Simulation summary

When the reaction 1/2 I2(g) → I(surface) on Al(111) slab, initially bare, with I surface coverage of 3.6 atoms per square nanometre (0.83 nm² cell) is calculated with r²SCAN+rVV10 (remark: this method missed its lab check), the mean reaction energy (from zero up to this coverage) is -1.47 eV and the mean reaction energy (from 1.2 per nm² up to this coverage) is -1.48 eV. We ran HSE06//r²SCAN+rVV10 on the reaction NH2(surface) + HCl(g) → Cl(surface) + NH3(g) on AlN(10-10), with one NH2 on each top Al and one H on each top N, after replacing 1.1 NH2 per nm² by Cl (0.93 nm² cell) (remark: not checked against measurements) and found that its mean reaction energy (from zero up to this coverage) is -1.04 eV. When the reaction H(surface) + HCl(g) → Cl(surface) + H2(g) on Si(100) 2×1 with both atoms of every dimer bearing one H, and Cl in place of 6.8 H per nm² (1.18 nm² cell) is calculated with rev-vdW-DF2//r²SCAN+rVV10 (remark: r2SCAN+rVV10 missed its lab check on metals), the mean reaction energy (from zero up to this coverage) is -0.81 eV and the mean reaction energy (from 5.1 per nm² up to this coverage) is -0.77 eV. When the reaction NH3(g) → N(surface) + 3/2 H2(g) on Cu(111) slab, initially bare, with N surface coverage of 13.7 atoms per square nanometre (0.66 nm² cell) is calculated with r²SCAN+rVV10 (remark: this method missed its lab check; a rebuilt layer, which a real surface needn't reach), the mean reaction energy (from zero up to this coverage) is 1.96 eV. We ran r²SCAN+rVV10 on the reaction OH(surface) + 1/2 Cl2(g) → Cl(surface) + 1/2 O2(g) + 1/2 H2(g) on hydroxylated monoclinic HfO$_{2}$(001) with a bridging OH coverage of 7.6 per nm², in which 7.6 OH per nm² have been replaced by Cl (1.05 nm² cell) (remark: not checked against measurements) and found that its mean reaction energy (from zero up to this coverage) is 1.66 eV. We ran rev-vdW-DF2//r²SCAN+rVV10 on the reaction HF(g) → HF(surface, split or whole) on HF-modified hydroxylated α-quartz SiO$_{2}$(0001), starting from 9.7 geminal silanols per nm² and adsorbing 0.7 HF per nm² (1.44 nm² cell) (remark: not checked against measurements) and found that its mean reaction energy (from zero up to this coverage) is -0.63 eV. We ran RPBE//r²SCAN+rVV10 on the reaction O(surface) + 2 HF(g) → 2 F(surface) + H2O(g) on fluorinated wurtzite-type ZnO(0001) terminated by 5.6 bridge-bonded F per nm², following 1:2 O-to-F exchange of 3.7 O per nm² (1.08 nm² cell) (remark: not checked against measurements; the polar slab has an unscreened field) and found that its mean reaction energy (from zero up to this coverage) is -1.25 eV and its mean reaction energy (from 2.8 per nm² up to this coverage) is -1.12 eV. When the reaction N(surface) + 3 HF(g) → 3 F(surface) + NH3(g) on reconstructed clean β-Si$_{3}$N$_{4}$(0001) surface after replacement of 2.0 N atoms per nm² with 3 F each (1.50 nm² cell) is calculated with HSE06//r²SCAN+rVV10 (remark: not checked against measurements; a rebuilt layer, which a real surface needn't reach; its edge-sharing tetrahedra may be unusually reactive), the mean reaction energy (from zero up to this coverage) is -9.01 eV and the mean reaction energy (from 1.3 per nm² up to this coverage) is -9.80 eV. When the reaction 1/2 O2(g) → O(surface) on initially bare Ru(0001), after adsorbing 1.3 O per nm² (0.76 nm² cell) is calculated with r²SCAN+rVV10 (remark: this method missed its lab check), the mean reaction energy (from zero up to this coverage) is -3.27 eV.